DFT results

binary-encounter-Bethe (BEB) theory on Hartree-Fock orbitals with an ωB97M-V threshold run on gaseous SiMe2(NEt2), name: (diethylamido)dimethylsilicon (remark: not checked against measurements) finished: electron-impact TICS at 8 eV = 0.416 Å², electron-impact TICS at 10 eV = 0.872 Å², electron-impact TICS at 12 eV = 1.45 Å², electron-impact TICS at 15 eV = 3.09 Å², electron-impact TICS at 20 eV = 7.94 Å², electron-impact TICS at 30 eV = 15.1 Å²
binary-encounter-Bethe (BEB) theory on Hartree-Fock orbitals with an ωB97M-V threshold run on gaseous WCp(NO), name: (cyclopentadienyl)(nitrosyl)tungsten (remark: not checked against measurements; its ionization threshold is unsure; Hartree-Fock's electronic state may differ from DFT's; a ground state's spin is unsure; spin-contaminated) finished: electron-impact TICS at 8 eV = 0.208 Å², electron-impact TICS at 10 eV = 0.663 Å², electron-impact TICS at 12 eV = 1.82 Å², electron-impact TICS at 15 eV = 3.63 Å², electron-impact TICS at 20 eV = 7.08 Å², electron-impact TICS at 30 eV = 12.4 Å²
binary-encounter-Bethe (BEB) theory on Hartree-Fock orbitals with an ωB97M-V threshold run on gaseous P(NH2)2, name: diamidophosphorus (remark: not checked against measurements) finished: electron-impact TICS at 8 eV = 0.262 Å², electron-impact TICS at 10 eV = 0.651 Å², electron-impact TICS at 12 eV = 1.16 Å², electron-impact TICS at 15 eV = 2.17 Å², electron-impact TICS at 20 eV = 3.88 Å², electron-impact TICS at 30 eV = 6.45 Å²
binary-encounter-Bethe (BEB) theory on Hartree-Fock orbitals with an ωB97M-V threshold run on gaseous V(NMe2), name: (dimethylamido)vanadium (remark: not checked against measurements; Hartree-Fock's electronic state may differ from DFT's) finished: electron-impact TICS at 8 eV = 0.655 Å², electron-impact TICS at 10 eV = 1.45 Å², electron-impact TICS at 12 eV = 2.25 Å², electron-impact TICS at 15 eV = 3.58 Å², electron-impact TICS at 20 eV = 6.02 Å², electron-impact TICS at 30 eV = 9.31 Å²
binary-encounter-Bethe (BEB) theory on Hartree-Fock orbitals with an ωB97M-V threshold run on gaseous 4-ClC6H4NH2, name: 4-chloroaniline (remark: not checked against measurements) finished: electron-impact TICS at 8 eV = 0.0174 Å², electron-impact TICS at 10 eV = 0.535 Å², electron-impact TICS at 12 eV = 1.30 Å², electron-impact TICS at 15 eV = 2.96 Å², electron-impact TICS at 20 eV = 6.41 Å², electron-impact TICS at 30 eV = 11.8 Å²
binary-encounter-Bethe (BEB) theory on Hartree-Fock orbitals with an ωB97M-V threshold run on gaseous Ga(NEt2), name: (diethylamido)gallium (remark: not checked against measurements) finished: electron-impact TICS at 8 eV = 0.0711 Å², electron-impact TICS at 10 eV = 0.789 Å², electron-impact TICS at 12 eV = 1.60 Å², electron-impact TICS at 15 eV = 3.07 Å², electron-impact TICS at 20 eV = 6.47 Å², electron-impact TICS at 30 eV = 11.4 Å²
binary-encounter-Bethe (BEB) theory on Hartree-Fock orbitals with an ωB97M-V threshold run on gaseous SiMe2(NMe2)2, name: bis(dimethylamino)dimethylsilane (remark: not checked against measurements) finished: electron-impact TICS at 8 eV = 0.00438 Å², electron-impact TICS at 10 eV = 0.468 Å², electron-impact TICS at 12 eV = 1.12 Å², electron-impact TICS at 15 eV = 2.84 Å², electron-impact TICS at 20 eV = 8.09 Å², electron-impact TICS at 30 eV = 16.1 Å²
binary-encounter-Bethe (BEB) theory on Hartree-Fock orbitals with an ωB97M-V threshold run on gaseous GaMe(NH2), name: amido(methyl)gallium (remark: not checked against measurements) finished: electron-impact TICS at 8 eV = 0.0831 Å², electron-impact TICS at 10 eV = 0.401 Å², electron-impact TICS at 12 eV = 0.886 Å², electron-impact TICS at 15 eV = 1.79 Å², electron-impact TICS at 20 eV = 3.70 Å², electron-impact TICS at 30 eV = 6.27 Å²
binary-encounter-Bethe (BEB) theory on Hartree-Fock orbitals with an ωB97M-V threshold run on gaseous Rh(NH2)2, name: diamidorhodium (remark: not checked against measurements; its ionization threshold is unsure; Hartree-Fock's electronic state may differ from DFT's) finished: electron-impact TICS at 8 eV = 0.00223 Å², electron-impact TICS at 10 eV = 0.202 Å², electron-impact TICS at 12 eV = 0.679 Å², electron-impact TICS at 15 eV = 1.96 Å², electron-impact TICS at 20 eV = 4.15 Å², electron-impact TICS at 30 eV = 7.26 Å²
binary-encounter-Bethe (BEB) theory on Hartree-Fock orbitals with an ωB97M-V threshold run on gaseous SiMe2(NEtMe), name: (ethylmethylamido)dimethylsilicon (remark: not checked against measurements) finished: electron-impact TICS at 8 eV = 0.399 Å², electron-impact TICS at 10 eV = 0.850 Å², electron-impact TICS at 12 eV = 1.42 Å², electron-impact TICS at 15 eV = 2.90 Å², electron-impact TICS at 20 eV = 7.18 Å², electron-impact TICS at 30 eV = 13.5 Å²
binary-encounter-Bethe (BEB) theory on Hartree-Fock orbitals with an ωB97M-V threshold run on gaseous BCl(OtBu), name: (tert-butoxo)chloroboron (remark: not checked against measurements) finished: electron-impact TICS at 8 eV = 0.0291 Å², electron-impact TICS at 10 eV = 0.279 Å², electron-impact TICS at 12 eV = 0.504 Å², electron-impact TICS at 15 eV = 1.51 Å², electron-impact TICS at 20 eV = 4.87 Å², electron-impact TICS at 30 eV = 10.2 Å²
binary-encounter-Bethe (BEB) theory on Hartree-Fock orbitals with an ωB97M-V threshold run on gaseous TaBr4, name: tantalum tetrabromide (remark: not checked against measurements; Hartree-Fock's electronic state may differ from DFT's) finished: electron-impact TICS at 8 eV = 0.0755 Å², electron-impact TICS at 10 eV = 0.330 Å², electron-impact TICS at 12 eV = 0.687 Å², electron-impact TICS at 15 eV = 3.34 Å², electron-impact TICS at 20 eV = 8.53 Å², electron-impact TICS at 30 eV = 14.5 Å²